Simulation summary

At the MACE-MPA-0 (machine-learned potential) level, VCuAl (P4/nmm) shows a c44 of 90.13 GPa, a Poisson's ratio from the Hill-averaged bulk and shear moduli of 0.312, a polycrystalline longitudinal elastic wave velocity vl of 6.112 km/s, a polycrystalline transverse sound velocity of 3.195 km/s and a Debye temperature from elastic constants of 447.2 K.
At the MACE-MPA-0 (machine-learned potential) level, CdLaCuGa2 (I-4m2) shows a c44 of 43.59 GPa, a Poisson's ratio from the Hill-averaged bulk and shear moduli of 0.277, a polycrystalline longitudinal elastic wave velocity vl of 4.017 km/s, a polycrystalline transverse sound velocity of 2.230 km/s and a Debye temperature from elastic constants of 267.6 K.
At the SevenNet-0 (machine-learned potential) level, Zr3Ti3MgSe2 (P-62m) shows a c44 of 36.75 GPa, a Poisson's ratio from the Hill-averaged bulk and shear moduli of 0.402, a polycrystalline longitudinal elastic wave velocity vl of 4.705 km/s, a polycrystalline transverse sound velocity of 1.907 km/s and a Debye temperature from elastic constants of 242.5 K.
At the MACE-MPA-0 (machine-learned potential) level, LuCuO2 (R-3m) shows a c44 of 21.40 GPa and a Poisson's ratio from the Hill-averaged bulk and shear moduli of 0.352.
At the DFT (PBEsol) level, LiPtAl2 (Fm-3m) shows a c44 of 112.2 GPa, a Poisson's ratio from the Hill-averaged bulk and shear moduli of 0.282, a polycrystalline longitudinal elastic wave velocity vl of 5.407 km/s, a polycrystalline transverse sound velocity of 2.980 km/s and a Debye temperature from elastic constants of 412.7 K.
At the PET-MAD-S 1.6 (machine-learned potential) level, ordered Li2S0.5Se0.5 (P4/mmm) shows a c44 of 32.72 GPa, a Poisson's ratio from the Hill-averaged bulk and shear moduli of 0.167, a polycrystalline longitudinal elastic wave velocity vl of 5.860 km/s, a polycrystalline transverse sound velocity of 3.705 km/s and a Debye temperature from elastic constants of 476.0 K.
At the PET-OMAD-S (machine-learned potential) level, TaNbRu6 (P4/mmm) shows a c44 of 160.8 GPa, a Poisson's ratio from the Hill-averaged bulk and shear moduli of 0.311, a polycrystalline longitudinal elastic wave velocity vl of 5.872 km/s, a polycrystalline transverse sound velocity of 3.075 km/s and a Debye temperature from elastic constants of 422.2 K.
According to DFT (PBEsol), HfAuCuZn (F-43m) has a c44 of 50.63 GPa, a Drude ħω_p (rms average over x, y and z) of 4.688 eV, a directionally averaged resistivity–mean free path product of 14.34 10⁻¹⁶ Ω m² and a Poisson's ratio from the Hill-averaged bulk and shear moduli of 0.424.
According to PET-OMat-S (machine-learned potential), Mg3Y3PtSi2 (P-62m) has a c44 of 63.05 GPa, a Poisson's ratio from the Hill-averaged bulk and shear moduli of 0.223, a polycrystalline longitudinal elastic wave velocity vl of 5.382 km/s, a polycrystalline transverse sound velocity of 3.213 km/s and a Debye temperature from elastic constants of 381.3 K.
At the HSE03 level, ordered Mg0.5Zn0.5Sc (Fm-3m) shows a c44 of 64.12 GPa, a Poisson's ratio from the Hill-averaged bulk and shear moduli of 0.239, a polycrystalline longitudinal elastic wave velocity vl of 5.644 km/s, a polycrystalline transverse sound velocity of 3.307 km/s and a Debye temperature from elastic constants of 396.5 K.
At the PET-OMat-S (machine-learned potential) level, BaCuSn3 (I4mm) shows a c44 of 20.78 GPa, a Poisson's ratio from the Hill-averaged bulk and shear moduli of 0.342, a polycrystalline longitudinal elastic wave velocity vl of 3.204 km/s, a polycrystalline transverse sound velocity of 1.570 km/s and a Debye temperature from elastic constants of 173.7 K.
According to DFT (PBEsol), ScLiSe2 (R3m) has a c44 of -3.74 GPa.
At the PET-MAD-S 1.6 (machine-learned potential) level, SrGeSSe (P4/mmm) shows a c44 of 23.72 GPa, a Poisson's ratio from the Hill-averaged bulk and shear moduli of 0.251, a polycrystalline longitudinal elastic wave velocity vl of 4.862 km/s, a polycrystalline transverse sound velocity of 2.805 km/s and a Debye temperature from elastic constants of 313.7 K.
At the EAM (force field) level, AgCu7 (P4/mmm) shows a c44 of 57.74 GPa, a Poisson's ratio from the Hill-averaged bulk and shear moduli of 0.377, a polycrystalline longitudinal elastic wave velocity vl of 4.145 km/s, a polycrystalline transverse sound velocity of 1.843 km/s and a Debye temperature from elastic constants of 265.3 K.
According to PET-OMat-S (machine-learned potential), Ag2ZnSiTe4 (I-4) has a c44 of 22.03 GPa, a Poisson's ratio from the Hill-averaged bulk and shear moduli of 0.329, a polycrystalline longitudinal elastic wave velocity vl of 3.358 km/s, a polycrystalline transverse sound velocity of 1.695 km/s and a Debye temperature from elastic constants of 180.6 K.
According to GFN1-xTB (tight binding), B4P2AsSb (P3m1) has a c44 of 92.17 GPa, a Poisson's ratio from the Hill-averaged bulk and shear moduli of 0.189, an empirical Vickers hardness estimate of 17.66 GPa, a polycrystalline longitudinal elastic wave velocity vl of 8.068 km/s, a polycrystalline transverse sound velocity of 4.996 km/s and a Debye temperature from elastic constants of 691.1 K.
At the HSEsol level, CoCu4Sn (F-43m) (remark: not the ground state) shows a c44 of 47.63 GPa, a Poisson's ratio from the Hill-averaged bulk and shear moduli of 0.340, a polycrystalline longitudinal elastic wave velocity vl of 4.538 km/s, a polycrystalline transverse sound velocity of 2.237 km/s and a Debye temperature from elastic constants of 314.7 K.
According to SevenNet-0 (machine-learned potential), Sc4Au6LiCu (I4mm) has a c44 of 26.09 GPa, a Poisson's ratio from the Hill-averaged bulk and shear moduli of 0.396, a polycrystalline longitudinal elastic wave velocity vl of 3.541 km/s, a polycrystalline transverse sound velocity of 1.472 km/s and a Debye temperature from elastic constants of 188.3 K.
At the PET-OMat-S (machine-learned potential) level, KN3 (P4/mmm) shows a c44 of 2.36 GPa and a Poisson's ratio from the Hill-averaged bulk and shear moduli of 0.335.
According to PET-OMat-S (machine-learned potential), Ba4PbTe5 (I4/mmm) has a c44 of 10.21 GPa, a Poisson's ratio from the Hill-averaged bulk and shear moduli of 0.264, a polycrystalline longitudinal elastic wave velocity vl of 3.051 km/s, a polycrystalline transverse sound velocity of 1.729 km/s and a Debye temperature from elastic constants of 163.5 K.
At the PET-OMat-S (machine-learned potential) level, MoTaNbC3 (P-3m1) shows a c44 of 206.6 GPa, a Poisson's ratio from the Hill-averaged bulk and shear moduli of 0.270, a polycrystalline longitudinal elastic wave velocity vl of 7.191 km/s, a polycrystalline transverse sound velocity of 4.037 km/s and a Debye temperature from elastic constants of 600.8 K.
At the HSE06 hybrid DFT level, Ti2NiGa (P4/mmm) shows a c44 of 83.79 GPa.
According to PET-MAD-S 1.6 (machine-learned potential), ordered Cs0.8K0.2F (I4) has a c44 of 4.76 GPa, a Poisson's ratio from the Hill-averaged bulk and shear moduli of 0.334, a polycrystalline longitudinal elastic wave velocity vl of 2.908 km/s, a polycrystalline transverse sound velocity of 1.450 km/s and a Debye temperature from elastic constants of 164.7 K.
At the DFT (PBEsol) level, In3AlAs3Sb (R3m) shows a c44 of 23.32 GPa, a Poisson's ratio from the Hill-averaged bulk and shear moduli of 0.300, an empirical Vickers hardness estimate of 3.784 GPa, a polycrystalline longitudinal elastic wave velocity vl of 4.083 km/s, a polycrystalline transverse sound velocity of 2.184 km/s and a Debye temperature from elastic constants of 238.1 K.